First-principles data

monoclinic (P21/c) ZrO2 with Y on 6.25% of the cation sites and Cl on 3.12% of the anion sites, stress-free, one quasi-random Zr30Y2O62Cl2 cell / HSE06 on r²SCAN+rVV10 geometries (remark: not checked against measurements) / computed VBM–CBM gap (counting any defect levels): 5.22 eV
hydroxylated β-Ga2O3(010), with 5.8 terminal OH and 5.8 bridging OH per nm², Cl atom (in Cl3Zr; bonded to Zr; one of 2 alike) of the adsorbed product of the step O-H* + ZrCl4 → O-ZrCl3* + HCl, coverage 0.73 per nm² / r²SCAN ΔSCF on r²SCAN+rVV10 geometries (remark: its lab check passed, but had no case like this; the product may have lower forms) / Cl 2p3/2 BE (vs. E_vac of the adsorbate-free surface, one-point calibration to experiment): 203.28 eV
Ge–Ge bond scission in Ge(GeH3)2(OH)-GeH3 (Ge cluster model) by aqueous OH⁻ in the presence of N(CH3)4⁺, extra explicit H2O: 3, etchant: 1 mol/L, preassociated, pathway: direct, no adduct / ωB97M-V/SMD//B3LYP-D4 (remark: this method missed its lab check; the change with temperature is unreliable; ωB97M-V's barriers for Ge and SiGe are far above those from measured etch rates) / free energy of activation ΔG_act (80 °C, max. rise from reactants or any prior minimum): 84.7 kJ mol⁻¹ / log10 of the Eyring rate constant per bond (s⁻¹) at 80 °C and 1 M preassociated etchant: 0.3
ordered Mg0.5Zn0.5O (Pmc2_1), Ar_{i}, ordered alloy, at the chemical-potential limit that minimizes the defect formation energy, μ_Ar = 0 eV referenced to the element / r²SCAN with HSE06 band edges (remark: a lower state may be missing; the guest may have taken a host atom's site; an unsure finite-size correction; not checked against measurements) / formation energy E_f of the defect with charge +2 for a Fermi level at the top of the valence band: 2.63 eV
elementary step SiH4* → SiH3* + H* on CoSi(100) (Co/Si termination, CH2CHCH2 precoverage 3.4 nm⁻²), lateral cell area: 1.17 nm² / rev-vdW-DF2 (remark: not checked against measurements; the layer rearranges into a higher form than its reference, and a lower one may exist; it may split as it lands) / surface reaction energy ΔE, each adsorbate in its own cell: -0.25 eV
TaF5* → TaF4* + F* on Cl-precovered, Si-terminated TaSi2(10-12) (7.9 Cl/nm²), lateral cell area: 1.53 nm² / optB88-vdW//rev-vdW-DF2 (remark: the same calculation in rev-vdW-DF2 missed its lab check on clean surfaces' barriers; the surface itself rearranges; counts from the reactant's rearranged layer; the top may be too high, as its layer is in a higher form than the reactant's; may include a further rebuilding of the surface) / apparent activation barrier, referenced to the gas-phase reactant: 1.15 eV
ordered Hf0.5Zr0.5O2 (Pc), O_{i}, μ_tot(q = 0) = 0 μB, μ_tot(q = -1) = 1 μB / r²SCAN + one-dimensional multiphonon theory with HSE06 coupling (remark: a lower electronic state was found; one charge is never the lowest (negative U); from an extrapolated curve; such values missed their lab check badly, and real capture can be far faster) / σn(T = 300 K) for direct multiphonon capture of an electron at a defect of charge 0: 4.5e-17 cm²
polar orthorhombic (Pca21) HfO2 with La on 12.5% of the cation sites, Si on 6.25% of the cation sites and compensating vacancies on 3.12% of the O sites, stress-free, one quasi-random Hf26La4Si2O62 cell, single domain, axis 1 the long one and 3 along the polarization as counted from fluorite / r²SCAN+rVV10 (remark: not checked against measurements) / stiffness matrix element C44: 45 GPa / stiffness matrix element C55: 47 GPa / stiffness matrix element C66: 87 GPa
zinc-blende GaAs (F-43m), interstitial Fe, net spin 4 μB at charge +2 and 3 μB at charge +1, in a metastable form at charge +1 / DFT-r2SCAN (remark: such values missed their lab check) / reorganization energy in charge state +2, from the optimized geometry of charge state +1: 0.14 eV / SHR in charge state +2, from the geometry of charge state +1: 9.2 / effective vibrational quantum ħΩ at charge +2 along the generalized coordinate Q between charge states +2 and +1: 14 meV / reorganization energy in charge state +1, from the optimized geometry of charge state +2: 0.14 eV / SHR in charge state +1, from the geometry of charge state +2: 9.0 / effective vibrational quantum ħΩ at charge +1 along the generalized coordinate Q between charge states +2 and +1: 14 meV
CF3C(O)CC(CF)O* → CF3C(O)CCO* + CF* on Rh(100) / harmonic transition-state theory on rev-vdW-DF2 (remark: this method missed its lab check on barriers) / log₁₀ of the forward rate constant kf (s⁻¹) at 200 °C: 4.9 / log₁₀ of the forward rate constant kf (s⁻¹) at 300 °C: 6.5 / log₁₀ of the forward rate constant kf (s⁻¹) at 400 °C: 7.6 / log10 kb (s⁻¹ per site, unit coverages) at 300 °C: 0.6
protolytic ligand substitution of RuCl4(g) with CH3CH(CH3)OH(g) that produces Ru(CH3CH(CH3)O)Cl3(g) and releases HCl(g) / PW6B95-D3(BJ)//ωB97X-D3(BJ) (remark: the same calculation in ωB97M-V missed its lab check on activation energies; the saddle lies below the separated products; a ground state's spin is unsure) / enthalpic barrier at 298 K from infinitely separated reactants along the singlet reaction path: 6.5 kJ mol⁻¹
silicon carbide (F-43m), pure shear stress on the (001) plane in the [100] direction / HSE06 on r²SCAN geometries (remark: the same calculation in r2SCAN missed its lab check) / estimated ideal shear strength (ISS) at the peak strain from r2SCAN: 66.7 GPa
α-cristobalite SiO2(101) with a single-silanol density of 4.9 nm⁻², reaction O-Ta(NMe2)4* + H2S → O-Ta(NMe2)3(SH)* + HNMe2 (co-reactant's ligand exchange; following O-H* + Ta(NMe2)5 → O-Ta(NMe2)4* + HNMe2; the grafted Ta is bonded to one O of the surface), lateral cell size 1.63 nm² / r²SCAN+rVV10 / ΔE_ZPE for the forward barrier from the adsorbed state: -0.02 eV / zero-point energy of the transition state relative to that of the isolated reactants: 0.03 eV / ZPE correction to E_ads (before reaction): 0.05 eV / ΔZPE (separated reactants → separated products): 0.12 eV
bixbyite indium oxide (Ia-3), Mg_{In}–Ge_{In}, charge +1, spin 1/2, on the In site with 6 O at a mean 2.18 Å and the In site with 6 O at a mean 2.19 Å, about C1 symmetry, nucleus: Mg with 6 O at 2.09 to 2.28 Å, part of the defect, 2.12 Å from the atom with the most spin / DD-PBE0 on HSE06 geometries (remark: a lower, rearranged state exists) / e²qQ/h for ²⁵Mg: 5.84 MHz / net spin within the atom's Voronoi cell: -0.007 electrons
a single Co adatom on Ru(0001) with Sb in a quarter of its top layer / r²SCAN+rVV10 (remark: not checked against measurements; the slab's magnetism may be an artefact; the added element's arrangement is assumed) / minimum activation energy for surface diffusion by hopping: 0.636 eV / energy barrier for the exchange mechanism with a surface atom: 0.782 eV
platinum (Fm-3m), Br_{i}, preferred site, Br with 4 Pt nearest neighbors, HBr as Br source and H2 as by-product / PBEsol on rescaled r²SCAN geometries (remark: not checked against measurements; run without spin, though r2SCAN would give the crystal moments; the small cell strains the interstitial, raising its energy) / heat of solution without zero-point correction: 7.41 eV / heat of solution with the ZPE correction calculated in r2SCAN: 7.43 eV
the reaction cyclo[C(CH3)(SiH3)CHCHCHCH]* → (MeCp)* + SiH3* on Si-terminated ZrSi2(021) (axes c < a < b) / optB88-vdW//rev-vdW-DF2 (remark: not checked against measurements) / surface reaction energy ΔE, each adsorbate in its own cell: -1.15 eV
slab model of the tetragonal ZrO2 (101) surface (P42/nmc, free-standing, 6 cation layers), indexed on a 3.6 × 3.6 × 5.2 Å cell, with 2 H2O taken up on each face, doped with 1 Ti for Zr per 45 Å² cell, dopants in the second cation layer / LDA on r²SCAN+rVV10 geometries (remark: the same calculation in r2SCAN+rVV10 missed its lab check) / segregation energy ΔE_seg with respect to the slab's middle layers (negative values favour segregation): -0.577 eV per Ti
reaction WCl6(gas) + 5 SiH2I2(gas) ⟶ WSi2(solid) + 3 SiCl2(gas) + 10 HI(gas) / CCSD(T) with measured sublimation enthalpies and rev-vdW-DF2's formation energy of the solid / enthalpy of reaction at 298 K: 4.66 eV
dimerized Si(100) (2×1) fully covered by OH/H pairs, one per dimer, with the OH groups in line along one side of the row, O atom (in a molecule with no bond to the surface; bonded to C; accepting 2 H bonds from O) of intact adsorbed benzaldehyde, surface coverage 0.85 nm⁻² / r²SCAN ΔSCF on r²SCAN+rVV10 geometries (remark: not checked against measurements; the surface is metastable, as it has a lower form; at best metastable, as a reacted form is lower; less sure, as electrons probably drifted into a level that the hole pulls down) / core-level O 1s binding-energy shift (relative to O bonded to C in gaseous benzaldehyde): -0.12 eV / final-state (screening) part of the O 1s shift (relative to O bonded to C in gaseous benzaldehyde): -1.45 eV
carbon-doped oxide (SiCOH) with one CH3 per Si (amorphous Si22C22O33H66 model), reaction Si-O + H2S → Si-SH + H-O of one molecule with one Si-O bond, product state for one representative 1.63 Å bond, attacked Si coordinated to 3 O and 1 C, leaving O coordinated to 2 Si at 133° to that bond / r²SCAN+rVV10 (remark: the glass is a bond-switching model) / Bader charge on the attacked Si atom: 3.02 e / net Bader charge on the departing O: -1.47 e / Bader charge on the S atom of the molecule: -0.69 e / net atomic charge of the transferred H from Bader analysis: 0.64 e
bare Co(0001) substrate, ordered monolayer of the carboxylic acid C8H8O2 (R-COOH → RCOO* + ½ H2, R = benzyl), 3.81 molecules per square nanometre, with 2 in the computational cell / rev-vdW-DF2 (remark: this kind of calculation missed its lab check; such changes were mostly too negative) / ΔWF upon coating: -1.20 eV
amorphous In-Zn oxide (In:Zn = 1:2), O atom (bonded to 3 In and 1 Zn; 4.00 Å from the defect) at an O vacancy holding two H (charge +2; as one H on metal and a hydroxyl; the missing O was bonded to 1 In and 3 Zn; nearest metals Zn at 1.9 Å, Zn at 2.0 Å, In at 2.2 Å, Zn at 2.2 Å and Zn at 2.8 Å) / DFT-r2SCAN (remark: not checked against measurements; a learned potential made the glass; without the cell's charged background, about 0.2 eV higher per unit of positive charge; with the core hole its sign may differ) / O 1s binding energy shift in the initial-state approximation, relative to the O mean in the pristine film: -0.18 eV / defect-induced initial-state shift in the O 1s binding energy of the same atom: 0.06 eV
reaction in water in which H2O2, acting with HF, oxidizes the Ge–Si bond of GeH2(OH)-SiH3 (a molecular model of SiGe), 3 extra explicit H2O, preassociated etchant at 1 mol/L, multistep oxidation / ωB97M-V/SMD//B3LYP-D4 (remark: this method missed its lab check; ωB97M-V's barriers for Ge and SiGe are far above those from measured etch rates) / in vacuo electronic energy contribution to the free energy of activation at 25 °C: 9.7 kJ mol⁻¹ / solvation part of ΔG_act (continuum model, T = 25 °C): 19.4 kJ mol⁻¹ / ΔZPE‡ at 25 °C: 3.4 kJ mol⁻¹ / thermal correction to ΔH‡ at 25 °C (ZPE not included): 3.5 kJ mol⁻¹ / contribution of the entropy of activation to ΔG‡ at 25 °C (−TΔS‡): 42.7 kJ mol⁻¹